DFT results

transition-state theory on rev-vdW-DF2//r²SCAN+rVV10 run on Si(111) with one F on each top Si atom, etch step (*Si)2SiF2 + HF(g) → (*Si)SiF3 + *SiH (HF breaking the Si-Si back bond; once the site has reacted with 1 F2), 1.15 nm² surface cell (remark: r2SCAN+rVV10 missed its lab check on barriers; an adsorbed atom starts beneath the surface) finished: log10 of the rate per empty site in s⁻¹ for gas-phase reactant at 1 Torr crossing the barrier at 25 °C = -15.0, log10 of the rate per empty site in s⁻¹ for gas-phase reactant at 1 Torr crossing the barrier at 250 °C = -7.5, log10 of the rate per empty site in s⁻¹ for gas-phase reactant at 1 Torr crossing the barrier at 600 °C = -3.4, log10 of the rate coefficient in s⁻¹ for crossing the activation barrier from the adsorbed state, 25 °C = -7.6
transition-state theory on r²SCAN+rVV10 run on clean strained Ge(001)-(2×1), ε_∥ = −1.5%, reaction Si2H6(g) → Si2H5* + H* (dissociative adsorption) at the two atoms of one dimer (bare Ge and bare Ge), 2.48 nm² surface cell (remark: this method missed its lab check on barriers) finished: base-10 logarithm of the per-site rate (s⁻¹, per free site) of barrier crossing from the gas at 1 Torr and 300 °C = 1.5, base-10 logarithm of the per-site rate (s⁻¹, per free site) of barrier crossing from the gas at 1 Torr and 400 °C = 1.5, base-10 logarithm of the per-site rate (s⁻¹, per free site) of barrier crossing from the gas at 1 Torr and 500 °C = 1.6, lg(k/s⁻¹), adsorbed state → TS, at 300 °C = 8.3, lg(k/s⁻¹), adsorbed state → TS, at 400 °C = 8.9, lg(k/s⁻¹), adsorbed state → TS, at 500 °C = 9.3
transition-state theory on rev-vdW-DF2//r²SCAN+rVV10 run on clean Si0.5Ge0.5(001)-2×1, strained to the lattice of Si (−2.0%), reaction SiH4(g) → SiH3* + H* (dissociative adsorption; SiH3 goes to the Si atom and H to the Ge atom) at the two atoms of one dimer (bare Si and bare Ge), 2.36 nm² cell (remark: r2SCAN+rVV10 missed its lab check on barriers; one random arrangement of the alloy) finished: base-10 logarithm of the per-site rate (s⁻¹, per free site) of barrier crossing from the gas at 1 Torr and 400 °C = 0.4, base-10 logarithm of the per-site rate (s⁻¹, per free site) of barrier crossing from the gas at 1 Torr and 600 °C = 1.1, base-10 logarithm of the per-site rate (s⁻¹, per free site) of barrier crossing from the gas at 1 Torr and 800 °C = 1.5, base-10 logarithm of the per-site rate (s⁻¹, per free site) of barrier crossing from the gas at 1 Torr and 1000 °C = 1.9, lg(k/s⁻¹), adsorbed state → TS, at 400 °C = 7.9, lg(k/s⁻¹), adsorbed state → TS, at 600 °C = 8.8
transition-state theory on RPBE//r²SCAN+rVV10 run on α-cristobalite SiO2 cut along the (101) plane and hydroxylated to 4.9 Q³ Si–OH groups per nm², etch step (*O)3SiF + COF2(g) → (*O)2SiF2 + *OCOF (COF2 breaking the Si-O back bond), 1.63 nm² surface cell (remark: r2SCAN+rVV10 missed its lab check on barriers) finished: log10 reaction rate (s⁻¹ per free site, from gas, 1 Torr, 25 °C) = -36.5, log10 reaction rate (s⁻¹ per free site, from gas, 1 Torr, 250 °C) = -20.5, log10 reaction rate (s⁻¹ per free site, from gas, 1 Torr, 600 °C) = -11.8
transition-state theory on HSE06-D3(BJ)//r²SCAN+rVV10 run on 4H-SiC(0001) with single-bilayer steps and hydrogen passivation everywhere but the reaction site, reaction SiCl3CH3(g) → SiCl2CH3* + Cl* (dissociative adsorption; SiCl2CH3 goes to the C atom and Cl to the Si atom) at an atom of a step's edge and the lower terrace's nearest (bare C and bare Si), 2.62 nm² surface cell (remark: r2SCAN+rVV10 missed its lab check on barriers) finished: base-10 logarithm of the per-site rate (s⁻¹, per free site) of barrier crossing from the gas at 1 Torr and 1100 °C = 2.9, base-10 logarithm of the per-site rate (s⁻¹, per free site) of barrier crossing from the gas at 1 Torr and 1350 °C = 2.6, base-10 logarithm of the per-site rate (s⁻¹, per free site) of barrier crossing from the gas at 1 Torr and 1600 °C = 2.4, lg(k/s⁻¹), adsorbed state → TS, at 1100 °C = 11.5, lg(k/s⁻¹), adsorbed state → TS, at 1350 °C = 11.6, lg(k/s⁻¹), adsorbed state → TS, at 1600 °C = 11.6